DFT results

[PBE] AlGaIn2N4 (P3m1), P3m1 chemical order, 10% hetero-pairs: calculated bandgap = 0.4 eV